formula & case & theory & remark & mean energy over all O sites, relative to the most stable form found (charge +1) [eV] & standard deviation of the energy over all O sites (charge +1) [eV] \\
\hline
interstitial hydrogen in amorphous indium aluminum zinc oxide (In:Al:Zn = 3:1:2) & sample #3, 154 atoms & r²SCAN & a learned potential made the glass; not checked against measurements & 0.97 & 0.39 \\